Q: What does ωB97X-D3(BJ) give for the oxidative addition Ni(CO)3(g) + CH3OH(g) → NiH(CH3O)(CO)3(g) (remark: the path may end in a higher isomer of the product)?
A: The Ni Hirshfeld charge (product) is 0.05 e.

Task: estimate the ωB97X-D3(BJ) result for the oxidative addition Ni(CO)3(g) + HCl(g) → NiHCl(CO)3(g).
Answer: Ni Hirshfeld charge (product) 0.01 e